Simulation summary

DFT-r2SCAN gives CdHg2Mg3 in Pmma a ΔHf of -0.19 eV/atom.
r2SCAN+rVV10 gives NaInSe2 in Fdd2 a ΔHf of -0.98 eV/atom.
DFT-PBEsol predicts that AgS2 in Pa-3 has a ΔHf of -0.06 eV/atom.
DFT-r2SCAN gives Li2Na2K2Te5 in Imm2 a ΔHf of -0.97 eV/atom.
DFT-r2SCAN predicts that potassium tetrafluoroindate in Cmc21 has a ΔHf of -2.92 eV/atom.
r2SCAN+rVV10 predicts that HgPb4Te5 in R-3m has a ΔHf of -0.38 eV/atom.
DFT-r2SCAN gives vanadium hemicarbide in P-3m1 a ΔHf of -0.56 eV/atom. As measured, V2C (phase not stated) has a formation enthalpy of -146 kJ/mol, or -0.504 eV/atom (298 K).
DFT-r2SCAN gives PbHgTb in P63mc a ΔHf of -0.41 eV/atom.
r2SCAN+rVV10 predicts that AgSbBr4 in P2/c has a ΔHf of -0.56 eV/atom.
r2SCAN+D3 predicts that tetradymite (Bi2Te2S) in R-3m has a ΔHf of -0.34 eV/atom.
DFT-r2SCAN predicts that RhVO4 in Cc has a ΔHf of -1.84 eV/atom.
DFT-PBEsol gives ScCsCl3 in P63/mmc a ΔHf of -2.08 eV/atom.
DFT-r2SCAN gives MgGa2 in I41/amd a ΔHf of -0.07 eV/atom. In experiments on MgGa2 (phase not stated), the formation enthalpy is -27.72 kJ/mol (derived from measured fusion and liquid mixing enthalpies, fusion and mixing calorimetry).
DFT-r2SCAN gives Ni2BeP2 in P-4m2 a ΔHf of -0.21 eV/atom.
r2SCAN+rVV10 predicts that Sc2B2Cl in P63/mmc has a ΔHf of -1.26 eV/atom.
r2SCAN+rVV10 gives Y5Sr2As5 in I4/mmm a ΔHf of -1.46 eV/atom.
optB86b-vdW predicts that Li4ZnN2 in Immm has a ΔHf of -0.44 eV/atom.
DFT-r2SCAN gives RbTlWO4 in C2/c a ΔHf of -2.06 eV/atom.
HSE06+D3 gives Zn5Zr2Se4Cl10 in P2 a ΔHf of -1.45 eV/atom.
r2SCAN+rVV10 gives WOsSn3O4 in R3m a ΔHf of -1.24 eV/atom.
r2SCAN+rVV10 gives HgLiI in Cmcm a ΔHf of -0.85 eV/atom.
DFT-PBEsol gives Zn2NH2F3 in Cm a ΔHf of -1.46 eV/atom.
DFT-r2SCAN gives thorium hexaboride in Pm-3m a ΔHf of -0.53 eV/atom. In the lab, it shows a formation enthalpy of -228 kJ/mol (cubic, 298 K).
r2SCAN+rVV10 predicts that RbGeBr3 in Pna21 has a ΔHf of -1.19 eV/atom.
HSE06+D3 gives Cd2CsBr5 in Cmmm a ΔHf of -1.22 eV/atom.
DFT-r2SCAN predicts that ZnNa2Rb2P2 in R-3m has a ΔHf of -0.46 eV/atom.
DFT-r2SCAN predicts that Ni6VSc in P63/mmc has a ΔHf of -0.28 eV/atom.
r2SCAN+U predicts that sodium nickel trifluoride in Pm-3m has a ΔHf of -2.54 eV/atom.
DFT-r2SCAN gives Ga3MgEr in Imma a ΔHf of -0.48 eV/atom.
r2SCAN+rVV10 gives PtCs2P2 in Cmcm a ΔHf of -0.68 eV/atom.
r2SCAN+rVV10 predicts that HoSbTe in P4/nmm has a ΔHf of -1.27 eV/atom.
DFT-r2SCAN predicts that GaLiKCsF6 in P42/mmc has a ΔHf of -3.06 eV/atom.